Simulation summary

crystal; system; functional; remark; intrinsic-atomic-orbital (IAO) charge of F (ground state) [e]
nitrided SiO2 layer on (001)-oriented Si; "added F atom (bonded to 1 Si at 1.61 Å; 0.7 Å into the amorphous SiO2 from the interface) at a Si dangling bond (backed by three Si, a model of the Pb1 centre) with added F (charge 0; at the interface) in a stack"; DFT-HSE06; one small model of the interface; -0.54